Q: What does r2SCAN+U give for CsLiCeBr5 (cesium lithium cerium bromide) (#15)?
A: The net magnetic moment μ is 0.00 μB/atom.

Q: What does r2SCAN give for Fe2RhCu intermetallic (#123)?
A: The net magnetic moment μ is 1.74 μB/atom.

Q: What does r2SCAN+U give for YMnAlO5 (yttrium manganese aluminum oxide) (#55)?
A: The net magnetic moment μ is 0.00 μB/atom.

Task: estimate the r2SCAN result for GdYO2 (gadolinium yttrium oxide) (#194).
Answer: net magnetic moment μ 0.00 μB/atom

Task: estimate the r2SCAN+U result for La4Co3FeO12 (lanthanum cobalt iron oxide) (#2).
Answer: net magnetic moment μ 0.45 μB/atom

Task: estimate the r2SCAN result for TaMnPt2 intermetallic (#47).
Answer: net magnetic moment μ 0.00 μB/atom

Task: estimate the r2SCAN result for NiInZrSe3 (Cmcm).
Answer: net magnetic moment μ 0.00 μB/atom

Q: What does r2SCAN give for Fe2NiIr intermetallic (#65)?
A: The net magnetic moment μ is 0.00 μB/atom.

Q: What does r2SCAN give for MgZr2Cu2 (P42/mnm)?
A: The net magnetic moment μ is 0.19 μB/atom.

Q: What does r2SCAN+rVV10 give for Rb2AgCrSe4 (Fddd)?
A: The net magnetic moment μ is 0.12 μB/atom.

Q: What does r2SCAN give for ZrMoZn intermetallic (#166)?
A: The net magnetic moment μ is 0.00 μB/atom.

Q: What does r2SCAN give for CeScS3 (cerium scandium sulfide) (#63)?
A: The net magnetic moment μ is 0.20 μB/atom.

Q: What does r2SCAN give for Ni5In3 intermetallic (#65)?
A: The net magnetic moment μ is 0.03 μB/atom.

Q: What does r2SCAN give for Ba4La4Cu4O9(BO3)3 (#25)?
A: The net magnetic moment μ is 0.00 μB/atom.

Q: What does r2SCAN+rVV10 give for Cs2ReBrCl5 (#107)?
A: The net magnetic moment μ is 0.00 μB/atom.

Task: estimate the r2SCAN+U result for Fe3P6O20 (#20).
Answer: net magnetic moment μ 0.21 μB/atom

Task: estimate the r2SCAN result for Ni6Sb (R-3m).
Answer: net magnetic moment μ 0.00 μB/atom

Q: What does r2SCAN+U give for CaBiCoO5 (P21/c)?
A: The net magnetic moment μ is 0.00 μB/atom.

Q: What does r2SCAN give for Heusler Co2TiAl (Fm-3m)?
A: The net magnetic moment μ is 0.00 μB/atom.
Experiment gives it a saturation moment per atom of 0.175 μB (L2_1).

Task: estimate the r2SCAN+rVV10 result for Cs2RbP2 (cesium rubidium phosphide) (#15).
Answer: net magnetic moment μ 0.20 μB/atom

Task: estimate the r2SCAN result for Zr2CoZn intermetallic (#38).
Answer: net magnetic moment μ 0.00 μB/atom

Task: estimate the r2SCAN+U result for RbPuF6 (rubidium plutonium fluoride) (#148).
Answer: net magnetic moment μ 0.38 μB/atom

Q: What does r2SCAN give for Cs4RhO5 (cesium rhodium oxide) (#79)?
A: The net magnetic moment μ is 0.00 μB/atom.

Task: estimate the r2SCAN result for Gd5O4(TeO3)2Br3 (#12).
Answer: net magnetic moment μ 0.00 μB/atom

Q: What does r2SCAN give for Ni3Cu3Zn (P63/m)?
A: The net magnetic moment μ is 0.00 μB/atom.

Q: What does r2SCAN+U give for NaCaPuBr6 (sodium calcium plutonium bromide) (#163)?
A: The net magnetic moment μ is 0.56 μB/atom.

Q: What does r2SCAN+rVV10 give for (NH4)2TcCl6 (#225)?
A: The net magnetic moment μ is 0.00 μB/atom.

Q: What does r2SCAN give for FeCo4Al5 (P4/mmm)?
A: The net magnetic moment μ is 0.00 μB/atom.

Q: What does r2SCAN+rVV10 give for TlIn2PuI6 (thallium indium plutonium iodide) (#146)?
A: The net magnetic moment μ is 0.50 μB/atom.

Q: What does r2SCAN give for Fe2Rh9Pd (P4/mmm)?
A: The net magnetic moment μ is 0.00 μB/atom.

Q: What does r2SCAN+rVV10 give for CrTa2Te6 (chromium tantalum telluride) (#2)?
A: The net magnetic moment μ is 0.06 μB/atom.

Task: estimate the r2SCAN result for MnSiON (#29).
Answer: net magnetic moment μ 0.00 μB/atom